First-principles data

When a ScMoSi(10-12) slab in P-62m, No. 189 is calculated with DFT (r2SCAN), the work function φ is 3.50 eV. When a VPt4(121) slab in I4/m, No. 87 is calculated with DFT (r2SCAN), the work function φ is 5.31 eV.